Simulation summary

## α-cristobalite SiO2(101) slab bearing 4.9 single silanols (≡Si-OH) per square nanometer of surface, loss peak (mostly the O-H stretch of weakly hydrogen-bonded OH bonded to Si) in the infrared difference spectrum (after less before, reacting groups only, field normal to the surface, 20 cm-1 line width) of the step O-SiH3* + H2O → O-SiH2(OH)* + H2 (earlier: SiH3(NiPr2) binds at O-H and loses NiPr2 as HNiPr2), 1.6 nm² supercell
r2SCAN+rVV10 results
remark: not checked against measurements; the product may have lower forms
infrared intensity lost (per cell, as that of one line of the same height): 44 km/mol